Calculated properties

Pd8Al, (001) film, about 8 Å thick, with indium in place of the outermost aluminum by DFT-HSE06 => N(E) within ~0.2 eV of EF 0.652 states/eV per atom
Au3ZnSn3 (R-3) by OFR2 => N(E) within ~0.4 eV of EF 0.386 states/eV per atom
orthorhombic Na2AuCoO4 (Amm2) by DFT-HSE06 (remark: not the ground state) => net magnetization 0.2 μB/atom
orthorhombic CaCuAl (Pnma), (100) surface plane, film thickness 3.5 Å by DFT-r2SCAN => surface energy σ 1.0 J/m2
tetragonal HfGeO4 (hafnium germanate) (I41/a), (101) surface plane, film thickness 8.8 Å by DFT-HSE06 => surface energy σ 1.6 J/m2
infinite-layer CaCuO2, In_{Ca} center, 1 out of 8 by DFT (LDA) => N(E) within ~0.4 eV of EF 0.168 states/eV per atom
monoclinic Cs2CuAgCrTe4 (Cm) by DFT-r2SCAN => N(E) within ~0.4 eV of EF 0.407 states/eV per atom, spin polarization near the Fermi level 13.11 %, largest local spin magnetic moment μ_spin 3.375 Bohr magnetons, enthalpy of mixing ΔH_mix from the C2/m end members Cs2Cu2CrTe4 and Cs2Ag2CrTe4 12.47 meV/atom
orthorhombic In4GaP4As (Imm2), (100) surface plane, film thickness 6.2 Å by TM => EA 4.7 eV
tetragonal Sc3Pd2Zn (P4/mmm) by DFT-r2SCAN => formation energy per atom -0.8 eV atom⁻¹
tetragonal SnSi3O8 (P-4m2) by LAK (remark: doubtful: it includes the strain energy of another functional's geometry) => formation energy per atom -2.6 eV atom⁻¹
trigonal WMoC (P-3m1), Mo_{W}[0] center, 24 atoms per supercell by DFT (LDA) => N(E) within ~0.4 eV of EF 0.506 states/eV per atom
orthorhombic Ru2PtAl3 (Cmmm), Ni_{Al} center (14-fold site), 1 out of 12 by DFT-HSE06 => substitutional energy 2.9 eV
Mg3RhAl3Si2 (P31m), neutral B interstitial, 54-atom cell by DFT-PBEsol => N(E) within ~0.4 eV of EF 0.294 states/eV per atom
tetragonal Hg2SiS4 (I-42m) by DFT-HSE06 => volume per atom 25 Å^3/atom
Cu8Al (I4/mmm), (100) surface, 7.6 Å film by PET-OMat-S (machine-learned potential) => surface energy σ 1.7 J/m2
tetragonal BaAgSn (P4/nmm), (100) surface plane, film thickness 4.9 Å by DFT-HSE06 => theoretical energy band gap 0.0 eV
monoclinic HfTaSe2Te2 (Cm) by rVV10 => volume per atom 27 Å^3/atom
tetragonal MnCuIn2 (P4/mmm) by DFT-PBEsol => net magnetization 0.7 μB/atom
Ga5AlN3Sb3 (Cm), (010) surface, 11.1 Å film by DFT-r2SCAN => EA 3.9 eV
monoclinic GdSbO4 (P2/c) by DFT-r2SCAN => Hill shear modulus 73.62 GPa, VRH Young's modulus 186.3 GPa, largest local spin magnetic moment μ_spin 6.916 Bohr magnetons, polycrystalline Poisson's ratio ν (Hill average) 0.266, polycrystalline longitudinal sound velocity 5.603 km s⁻¹, polycrystalline transverse sound velocity 3.165 km s⁻¹
InAl4As3Sb2 (Cm), (010) surface, 4.2 Å film by HSE12 => theoretical smallest direct gap 2.609 eV
tetragonal CaCo2Sn2 (I4/mmm), (101) surface plane, film thickness 7.8 Å by DFT-PBEsol => theoretical energy band gap 0.0 eV
tetragonal ScAuIn5 (P4/mmm), v_{In}[0] center (12-fold site), 28-atom supercell, referenced to the pure elements by DFT-r2SCAN => formation energy 0.0 eV
tetragonal Fe2MnGeN (I4/mcm) by SevenNet-0 (machine-learned potential) => elastic modulus C44 26.35 GPa, polycrystalline Poisson's ratio ν (Hill average) 0.368, polycrystalline longitudinal sound velocity 4.873 km s⁻¹, polycrystalline transverse sound velocity 2.230 km s⁻¹, ΘD (elastic) 336.9 K
orthorhombic Co4Al3Ge (Pmmm), Ge_{Al}[0] center (next to 6 Al and 8 Co), 32-atom supercell, referenced to the pure elements by DFT-HSE06 (remark: doubtful: it includes the strain energy of another functional's geometry) => formation energy 0.6 eV
Cu3SnO4 (I4mm) by DFT (LDA) (remark: doubtful: it includes the strain energy of another functional's geometry) => formation energy per atom -0.7 eV atom⁻¹
tetragonal NaBaAgSnSe4 (I-4), (100) surface plane, film thickness 7.4 Å by N12-SX => theoretical energy band gap 2.6 eV
MoSi2 (Pnma), As substituting for Si (10-fold site), 1 in 16 by DFT-r2SCAN => N(E) within ~0.4 eV of EF 0.119 states/eV per atom
Zr3PdPt3As4 (Cm) by HISS => theoretical energy band gap 1.3 eV
KCuS (P63/mmc), neutral Cu interstitial, 24-atom cell by DFT (LDA) (remark: doubtful) => total spin magnetic moment of the cell 0.073 Bohr magnetons, largest local spin magnetic moment μ_spin 0.012 Bohr magnetons
CrIr5 (P-62m), (10-10) surface, 16.2 Å film by r2SCAN-L (remark: doubtful: it includes the strain energy of another functional's geometry) => surface energy σ 3.1 J/m2
Ir3Rh (I4/mmm), (100) surface, 5.7 Å film by MACE-MPA-0 (machine-learned potential) => surface energy σ 2.8 J/m2